First-principles data

Compound & Symmetry & System & Functional & Remark & Result \\
\hline
indium monophosphide & F-43m, no. 216 & interstitial Frank partial, partial with b = 1/3⟨111⟩ bounding a (111) stacking fault, ξ ∥ ⟨110⟩, lowest-energy core of those found, dipole supercell with cores 21 Å apart & r2SCAN meta-GGA & not checked against measurements & minimum Voronoi atomic volume deviation from the bulk value in the In dislocation core -9.2 %; maximum Voronoi volumetric strain of an atom at the In core, relative to bulk 10.2 % \\
aluminium antimonide & F-43m, no. 216 & Shockley partial of 90° character, Burgers vector 1/6⟨112⟩, line along ⟨110⟩, glide plane (111), core structure: glide set, with the single-period reconstruction, dipole array with cores 21 Å apart & r2SCAN meta-GGA & not checked against measurements & minimum Voronoi atomic volume deviation from the bulk value in the Sb dislocation core -5.4 %; maximum Voronoi volumetric strain of an atom at the Sb core, relative to bulk 5.4 % \\
germanium & Fd-3m, no. 227 & perfect a/2⟨110⟩ edge dislocation with a ⟨110⟩ line on {001}, Burgers vector 1/2⟨110⟩, line along ⟨110⟩, glide plane (001), core structure: 5/7 ring, dipole array with cores 20 Å apart & r2SCAN meta-GGA & not checked against measurements; the crystal between the cell's cores is strongly sheared & lowest Voronoi volume change per atom with respect to the bulk, dislocation core -10.7 %; maximum change in atomic Voronoi volume relative to bulk at the dislocation core 22.3 % \\